Computed values

| formula | system | theory | remark | BE(Mo 3d5/2) relative to the Fermi edge with single-line experimental calibration [eV] |
|---|---|---|---|---|
| clean Rh(111) | Mo atom (in Cl2MoO; bonded to O and 2 Cl, and to 2 Rh of the surface) of reacted MoOCl4 (split into Cl2MoO (on Rh) and 2 × Cl (on Rh)), surface coverage 1.01 nm⁻² | PBEsol ΔSCF on r2SCAN+rVV10 geometries | its lab check passed, but had no case like this; its calibration, in a metal, may not carry over; other products may be lower; less sure for a transition metal in a compound | 229.17 |